First-principles data

Q: What does MS1 give for CaNiSe2 [Cmcm]?
A: The calculated VBM–CBM gap is 0.00 eV.

Q: What does r2SCAN-L give for the V-Mo-Fe compound V2MoFe [Fm-3m, cubic] (remark: doubtful)?
A: The ⟨vF⟩ is 2.460 10⁵ m/s.

Q: What does HSE06 give for Ag2GeTe2Se [Cmc21, orthorhombic] (lattice parameters set to Ag2GeTe2S values)?
A: The calculated smallest valence-to-conduction band gap at the same k-point is 0.931 eV.

Q: What does LDA give for the Hf-Au-Al compound HfAuAl [P-6m2, hexagonal]?
A: The DOS within ~0.2 eV of EF is 0.526 states/eV per atom and the ⟨vF⟩ is 4.784 10⁵ m/s.

Task: estimate the r2SCAN0 result for WAlSe4 [C2/m] (remark: doubtful).
Answer: calculated smallest valence-to-conduction band gap at the same k-point 1.140 eV

Task: estimate the r2SCAN result for ZnGa2SnN4 (zinc gallium tin nitride) [Pmm2, orthorhombic].
Answer: lattice parameter a 3.281 angstrom, b-axis length 6.549 angstrom, cell length c 4.633 angstrom, mass per unit volume 6.331 g/cc and average nearest-neighbour interatomic distance 1.964 angstrom

Q: What does PBEsol give for BeZn3Te4 (beryllium zinc telluride) [P-43m, cubic] (+1.5% (111) biaxial strain, out-of-plane dimension fixed)?
A: The frequency of the lowest Γ-point optical mode (negative values denote imaginary frequencies) is 61.30 cm⁻¹, the ε∞ (isotropic average) is 8.659, the orientationally averaged refractive index in the long-wavelength limit is 2.943 and the optical anisotropy Δn (ne − no) is -0.018.

Q: What does HSE06 give for the Sr-Rh-Sn compound SrRhSn [P4/nmm, tetragonal] (remark: without LO-TO splitting)?
A: The ω_max(Γ) is 195 cm⁻¹.

Task: estimate the M05 result for K3HCl2 [P-3m1, trigonal] (+1.5% [11-20] uniaxial strain, lateral dimensions fixed).
Answer: calculated VBM–CBM gap 5.52 eV

Q: What does r2SCAN give for In4BAs3Sb2 [Cm, monoclinic]?
A: The average distance from the B site to its 4 nearest neighbors is 2.289 angstrom.

Task: estimate the LDA result for MgSnF6 [Fm-3m].
Answer: G_Hill 38.99 GPa, Young's modulus (Voigt–Reuss–Hill average) 102.3 GPa, C11 229.3 GPa, C12 21.33 GPa and C44 17.32 GPa

Task: estimate the vdW-DF-cx result for BaSrSn2N4 (barium strontium tin nitride) [I-4, tetragonal] (+1% uniaxial strain parallel to [110]).
Answer: strain energy -0.045 meV atom⁻¹ and σ (uniaxial, tension positive) 0.066 GPa